Calculated properties

formula	symmetry	system	functional	remark	result
perovskite compound BaSnO<sub>3</sub>	-	(111) epitaxial film at a biaxial misfit strain of -2%, C2/c phase	PBEsol	not checked against measurements; its symmetry isn't settled	theoretical energy band gap 1.3 eV
aqueous-phase reaction SiH<sub>3</sub>-SiH<sub>3</sub> + H<sub>2</sub>F<sub>3</sub>⁻ (Si–Si cleavage, Si cluster model)	-	3 additional explicit water molecules, 1 M etchant, associative mechanism	LC-ωPBE-D3(BJ)/SMD//B3LYP-D4	this method missed its lab check	effective activation Gibbs energy at 25 °C (maximum rise above the lowest preceding minimum, reactants included) 107.3 kJ mol⁻¹; log10 of the Eyring rate constant per bond (s⁻¹) at 25 °C and 1 M etchant -6.0
Si(nPr)(OMe)3 adsorbed on amorphous HfO2 with 6.7 OH per nm²	-	coverage 0.42 per nm², intact	RPBE-D3//r2SCAN+rVV10	not checked against measurements; one small patch, and a learned potential made the glass	adsorption energy E<sub>ads</sub> (negative = exothermic) -1.27 eV
GaN (gallium(III) nitride)	-	platinum on the gallium site, net spin moment: 2 μB for charge +1, 3 μB for charge 0	DD-r2SCAN	-	mass-weighted atomic displacement between the relaxed +1 and 0 charge states 1.83 amu^½ Å; largest atomic displacement between the +1 and 0 charge states 0.17 Å
gas-phase dissociative ionization e⁻ + Al(CH2tBu)Cl2 → Al(CH2tBu)Cl⁺ + Cl + 2 e⁻	-	-	r2SCAN-D4//ωB97X-D3(BJ)	not checked against measurements	thermodynamic threshold (T = 0 K) 11.44 eV
gadolinium- and titanium-doped Pca2_1 Hf<sub>0.5</sub>Zr<sub>0.5</sub>O<sub>2</sub> with the two dopants on 6.25% and 3.12% of the cation sites respectively and 1.56% of the O sites vacant for charge compensation	-	fully relaxed, single Zr<sub>15</sub>Hf<sub>14</sub>Gd<sub>2</sub>TiO<sub>63</sub> SQS	r2SCAN+rVV10	not checked against measurements	unit-cell edge length a 5.252 Å; cell length b 5.068 Å; lattice parameter c 5.094 Å
the reaction CH3NH2* → CH3NH* + H* on Al-terminated θ-CuAl2(001)	-	-	harmonic transition-state theory on RPBE//rev-vdW-DF2	-	log10 k<sub>fwd</sub> (s⁻¹) at 200 °C 4.8; log10 k<sub>fwd</sub> (s⁻¹) at 300 °C 6.3; log10 k<sub>fwd</sub> (s⁻¹) at 400 °C 7.4; log₁₀(k_−1/s⁻¹), reverse step, per site with θ = 1 for each reacting adsorbate, T = 300 °C 4.0; log10 of the reactive sticking coefficient at 300 °C -5.4
cubic BeTe (beryllium telluride)	F-43m, No. 216	shifted antiphase boundary on (110), laterally translated relative to the ideal structure, repeat distance of 30 Å	HSE06 on r2SCAN geometries	not checked against measurements	theoretical BGN 0.103 eV; VBM shift relative to the perfect crystal 0.070 eV; conduction-band-edge shift with respect to the defect-free crystal, ΔE<sub>CBM</sub> -0.033 eV; theoretical E<sub>g</sub> without the fault 2.690 eV
Si<sub>36</sub>N<sub>22</sub>C<sub>28</sub>H<sub>54</sub> model of a-SiCN:H at 39 at% H	-	reaction Si-N + H2S → Si-SH + H-N of one molecule with one Si-N bond, at one representative 1.73 Å Si–N bond, attacked Si coordinated by 2 N and 2 C, leaving N by 1 H and 2 Si at 121° and 123° to that bond	r2SCAN on r2SCAN+rVV10 geometries	barely checked against measurements; the glass is a bond-switching model; probably about 0.2 eV too low, to judge by coupled cluster on molecules; the attacked bond doesn't fully break	TS energy (relative to the isolated molecule and bare glass) 1.83 eV; activation barrier ΔE‡ referenced to the molecule's most stable precursor state at the bond 1.84 eV
short-circuited W(110)/Pca2_1-Hf<sub>0.5</sub>Zr<sub>0.5</sub>O<sub>2</sub>(001)/W(110) heterostructure	-	8 cation planes thick, ordered alloy, bcc W strained to fit the film, abrupt single-domain model, polarization counted from cubic fluorite, with W in place of all the outermost cations and 1 O added for each outermost cation at its top interface, at the bottom electrode	RPBE on r2SCAN+rVV10 geometries	the same calculation in r2SCAN+rVV10 missed its lab check; includes any change in the interface's bonding	electron barrier change ΔΦ<sub>n</sub> upon polarization switching (away from the electrode minus toward it) -0.41 eV
cleavage of the Ge–O bond in Ge(OH)<sub>3</sub>-OH by aqueous HF	-	3 additional explicit water molecules, 1 M etchant, associative mechanism	LC-ωPBE-D3(BJ)/SMD//B3LYP-D4	this method missed its lab check; the change with temperature is unreliable	log10 of the Eyring rate constant per bond (s⁻¹) at 80 °C and 1 M etchant 5.0
isolated neutral In–Cs diatomic system	-	lowest electronic state found, head-on collision, vs. center-of-mass energy	scalar-relativistic r2SCAN	not checked against measurements	apsis of the collision at 1000 eV 0.739 Å; apsis of the collision at 3000 eV 0.532 Å
wurtzite-type GaN with scandium substituted on 37.5% of the cation sites	-	fully relaxed, single Ga<sub>30</sub>Sc<sub>18</sub>N<sub>48</sub> SQS	r2SCAN	not checked against measurements	open-circuit longitudinal sound velocity along the c axis 7.02 km/s
HCl adsorbed on the Si-terminated Mo<sub>5</sub>Si<sub>3</sub>(110) surface	-	-	detailed balance with unit sticking on rev-vdW-DF2	this method missed its lab check on binding energies	log₁₀ of the desorption rate coefficient in s⁻¹ at 200 °C 11.7; log₁₀ of the desorption rate coefficient in s⁻¹ at 300 °C 12.0; log₁₀ of the desorption rate coefficient in s⁻¹ at 400 °C 12.2
an interstitial H2 molecule in amorphous InGaZnO4 of low density (5.24 g/cm³)	-	mean over sites beside voids	HSE06 (relaxed in HSE06) + transition-state theory with r2SCAN prefactors	a learned potential made the glass; not checked against measurements	log₁₀(k/s⁻¹), H<sub>2</sub> to M–H + hydroxyl via the lowest barrier, charge state 0, 100 °C 4.1; log₁₀(k/s⁻¹), H<sub>2</sub> to M–H + hydroxyl via the lowest barrier, charge state 0, 250 °C 6.0; log₁₀(k/s⁻¹), H<sub>2</sub> to M–H + hydroxyl via the lowest barrier, charge state 0, 400 °C 7.0
clean Si(111)-2×2 with adatoms	-	neutral Sn atom on Si's site, 1.54 nm² cell	rev-vdW-DF2//r2SCAN+rVV10	r2SCAN+rVV10 missed its lab check	segregation energy from the sixth atomic layer to an adatom's place (negative if favourable) -1.26 eV; segregation energy from the sixth atomic layer to the top atomic layer (a site that bears an adatom) (negative if favourable) -0.64 eV; segregation energy from the sixth atomic layer to the top atomic layer (a threefold site) (negative if favourable) -0.75 eV; E<sub>seg</sub>(6→2), negative = favourable -0.42 eV; subsurface segregation energy from layer 6 to layer 3, negative if favored -0.19 eV